First-principles data

r²SCAN+rVV10 with HSE06 band edges run on Mg3CdTe4 (space group P-43m), Co on Mg's site, an ordered alloy (remark: spin-orbit coupling matters here, and is left out; less sure for a partly filled d or f shell; the host's gap may be too narrow; this method missed its lab check) finished: charge-state transition level (0/-) referenced to the VBM = 2.15 eV, charge-state transition level (0/-) under the CBM = 0.60 eV
DD-RSH-CAM run on ZrSiO4 (space group I41/amd, No. 141), Pt_i defect (remark: a lower state may be missing; spin-orbit coupling matters here, and is left out; less sure for a partly filled d or f shell; a charge may not be stable; this method missed its lab check) finished: charge-state transition level (+/0) referenced to the VBM = 4.22 eV, charge-state transition level (+/0) under the CBM = 3.78 eV